Formula; Symmetry; Theory; Conduction-band effective mass [mₑ]
Cd6Te5Se; Cm; GGA-PBEsol; 0.05